With r2SCAN, we obtain for the (11-20) facet of Ga23Si2As12P11 (space group P3m1, no. 156) a surface energy of 0.8 J/m2. Calculations on the (40-3) facet of Ta7N9 (space group C2/m, no. 12) with r2SCAN yield a surface energy of 1.6 J/m2. Calculations on the (116) facet of D023 MnPd3 (space group I4/mmm, no. 139) with r2SCAN yield a surface energy of 1.7 J/m2. With r2SCAN, we obtain for the (110) facet of HfCuAu (space group P4/nmm, no. 129) a surface energy of 1.3 J/m2. With r²SCAN+D4, we obtain for the (104) facet of Ge2Si5H2 (space group Aem2, no. 39) (remark: may be polar) a surface energy of 1.1 J/m2. With r2SCAN, we obtain for the (011) facet of Ag15CuGa8B8O32 (space group C2, no. 5) (remark: may be polar) a surface energy of 0.6 J/m2. With r2SCAN, we obtain for the (13-41) surface of K3Ca12Bi4Se3Br9 (space group R32) a surface energy of 0.4 J/m2. Calculations on the (0001) facet of Zn3Ge5Re4O6N10 (space group R3m, no. 160) with r2SCAN (remark: may be polar) yield a surface energy of 1.3 J/m2. Calculations on the (11-1) surface of NiPt3Si4 (space group Pm) (no spin) with r2SCAN yield a surface energy of 1.4 J/m2. Calculations on the (010) surface of NaNi2CoO6 (space group Cm) (no spin) with r²SCAN+U+rVV10 yield a surface energy of 2.1 J/m2. Calculations on the (101) facet of TiMoB3 (space group Cmcm, no. 63) with r2SCAN yield a surface energy of 3.0 J/m2. Calculations on the (101) facet of BaMgSbF (space group P4/nmm, no. 129) with r2SCAN yield a surface energy of 0.6 J/m2.